First-principles data

With r2SCAN, we obtain for V3TiS8 (P63mc, no. 186) a magnetic polarization J of 0.16 T and a spin polarization at the Fermi level of 91 %.